Calculated properties

[r2SCAN+U] yttrium chromate(V) (YCrO₄) [I4₁/a]: hole eff. mass (ab plane) = 4.2 m0, m_h* along c = 42 m0
[r2SCAN] GaCo₅Mn₆ [Cmmm]: ΔH_f = -0.19 eV per atom